Computed values

LAK on r²SCAN geometries run on InGaZnO4 in the amorphous state, O atom (bonded to 2 In, 1 Ga and 1 Zn; 2.06 Å from the defect) at an O vacancy holding one H (charge -1; as H on metal; the missing O was bonded to 2 In, 1 Ga and 1 Zn; nearest metals In at 1.6 Å, In at 2.0 Å, Zn at 2.2 Å, Ga at 3.3 Å and Ga at 3.4 Å) (remark: such values missed their lab check; a learned potential made the glass; metals trap two of the electrons, and in HSE06 such forms are almost never as stable as charge +1) finished: ¹⁷O quadrupole coupling constant (C_Q) = 1.77 MHz